{"compound": "Ir3Cu5", "space_group": "R-3m, no. 166", "method": "DFT (r2SCAN)", "volumetric mass density [g/cc]": 14.53, "cohesive energy (E_coh) [eV atom⁻¹]": 5.01, "density of states at the Fermi level [per eV per atom]": 0.701}
{"compound": "Pb5O4", "space_group": "Pmmn, no. 59", "method": "r2SCAN+rVV10", "volumetric mass density [g/cc]": 9.57, "formation energy with respect to competing phases [meV/atom]": 14, "cohesive energy (E_coh) [eV atom⁻¹]": 4.11, "density of states at the Fermi level [per eV per atom]": 0.06}